First-principles data

At the r²SCAN + spin-orbit coupling level, Rb₂BeSe₂ in Ibam shows a r2SCAN band gap with spin-orbit coupling of 3.09 eV.